Simulation summary

Calculations on Y3Ru2Ni in P4/mmm (+2% biaxial strain in the (110) plane) with r2SCAN yield an out-of-plane strain normal to (110) of -1.793 %. Calculations on CdMg4S4Se in I-4m2, no. 119 (-3% biaxial strain in the (110) plane) with r2SCAN yield an out-of-plane strain normal to (110) of 3.938 %.